crystal & space group & case & functional & remark & result \\
\hline
sigma-3 asymmetric tilt grain boundary (445̄)/(2̄2̄7) with tilt axis [11̄0] in fcc Cu & - & - & LAK + Landauer transport & the same calculation in r2SCAN missed its lab check & specific resistance 0.123 fΩ m²; average electron reflection coefficient, incident from the (445̄) grain 11.4 %; average electron reflection coefficient, incident from the (2̄2̄7) grain 12.8 %; Landauer–Büttiker conductance per unit area 0.9872 ×10¹⁵ S/m² \\
clean (0001) face of Al₂O₃ in the alpha phase & - & surface Al atom (bonded to 3 O, and to C of the adsorbate; 0.4 Å above the adsorbate-free surface's top heavy atom; one of 2 alike) beside intact adsorbed AlMe2Cl, coverage 0.73 per nm² & r²SCAN ΔSCF on r²SCAN+rVV10 geometries & its lab check passed, but had no case like this; its calibration, in a metal, may not carry over & Al 2p3/2 binding energy (referenced to the vacuum level of the adsorbate-free surface, calibrated to one measured line) 78.94 eV \\
reaction MoHCp(CO)2* → MoHCp(CO)* + CO* on Mo(110) & - & - & optB88-vdW//rev-vdW-DF2 & the same calculation in rev-vdW-DF2 missed its lab check & intrinsic activation energy of the surface step, from the adsorbed reactant 0.41 eV \\
iron–cesium neutral-atom pair in isolation & - & lowest electronic state found, positive if the Cs end is positive & scalar-relativistic r²SCAN & - & dipole moment at a separation of 0.7 Å 0.04 D; dipole moment at a separation of 0.8 Å 1.10 D; dipole moment at a separation of 0.9 Å 1.74 D; dipole moment at a separation of 1 Å 1.60 D; dipole moment at a separation of 1.1 Å 0.58 D; dipole moment at a separation of 1.2 Å -0.36 D \\
gaseous InCl3(NCMe)⁺ & - & doublet, cation of: (acetonitrile)trichloroindium & ωB97X-D3(BJ) & - & widest Cl–In–N angle 110 ° \\
the intrinsic stacking fault on (111) in a random zinc-blende Ga0.667In0.333As alloy & - & without segregation & r2SCAN & this method missed its lab check & excess energy of the fault per unit area 40.2 mJ/m² \\
AlN(0001) with three NH₂ and one NH₃ per four surface Al atoms & - & reaction N-H* + Hf(MeCp)2Me2 → N-Hf(MeCp)2Me* + CH4 (with that N pulled off the surface in the product's settled form, so that the unit has no bond to the surface; Hf(MeCp)2Me2 = dimethylbis(methylcyclopentadienyl)hafnium), 1.00 nm² cell, gas at 10 Pa & transition-state theory on HSE06-D3(BJ)//r²SCAN+rVV10 & r2SCAN+rVV10 missed its lab check on sticking probabilities; a product has no bond to the surface, and might desorb; the polar slab has an unscreened field; the saddle covers only part of the step & log10 of the site-normalised net rate (s⁻¹) at 150 °C, parallel reactions not considered -19.2; log10 of the site-normalised net rate (s⁻¹) at 250 °C, parallel reactions not considered -15.9; log10 of the site-normalised net rate (s⁻¹) at 350 °C, parallel reactions not considered -13.7; log10 of the site-normalised net rate (s⁻¹) at 450 °C, parallel reactions not considered -12.1 \\
Ru(cyclo[CH2CHCHCHCHCH]) adsorbed on Ru/Si-terminated CsCl-type RuSi(110) & - & - & rev-vdW-DF2 & - & Bader net charge Q_ads -0.11 e; ΔΦ upon adsorption (1 adsorbate per 0.97 nm²) -0.96 eV; highest harmonic wavenumber of the adsorbate 3097 cm⁻¹ \\
Ni substituting for W at the Σ9 (114)[1-10] symmetric tilt grain boundary in bcc W & - & one Ni atom per 0.21 nm² of boundary, pulled along its normal at 0 K with the lateral lattice held, 34-site bicrystal 4.5 Å across at its narrowest with boundaries 13 Å apart & PBEsol & not checked against measurements & relative change in theoretical tensile strength from the clean GB -11.4 % \\
SiOCH, modeled as methylated amorphous SiO₂ with 2.8 Si-CH₃ and 1.4 OH per nm² & - & reaction O-H* + Hf(OiPr)4 → O-Hf(OiPr)3* + iPrOH (Hf(OiPr)4 = tetraisopropoxohafnium), 1.45 nm² cell & r²SCAN+rVV10 & one patch of a glass that a learned potential made; the slab may have a lower form & d_TS(H–O) of the bond formed in the reaction 1.25 Å; d_TS(Hf–O) of the bond formed in the reaction 2.39 Å; d_TS(O–H) of the bond cleaved in the reaction 1.17 Å; d_TS(Hf–O) of the bond cleaved in the reaction 2.11 Å; lower bound on the imaginary frequency of the transition state 579 cm⁻¹; ZPE correction to E_TS (reference: separated reactants) -0.02 eV \\
BaTl₄ & C2/m, monoclinic & r2SCAN structure, axes b < c < a & PBEsol + Boltzmann transport with a constant relaxation time & the same calculation in r2SCAN missed its lab check on Hall coefficients for a constant mean free path & directionally averaged low-field Hall coefficient R_0 at T = 295 K 0.628 ×10⁻¹⁰ m³/C \\
rhombohedral GeTe & - & substitutional rhenium impurity at the germanium site & DD-RSH-CAM & - & distance between Re and its nearest neighbor Te in the +2 charge state 2.74 Å; Re displacement from the ideal lattice site, charge state +2 0.33 Å; distance between Re and its nearest neighbor Te in the +1 charge state 2.71 Å; Re displacement from the ideal lattice site, charge state +1 0.27 Å; distance between Re and its nearest neighbor Te in the 0 charge state 2.65 Å; Re displacement from the ideal lattice site, charge state 0 0.22 Å \\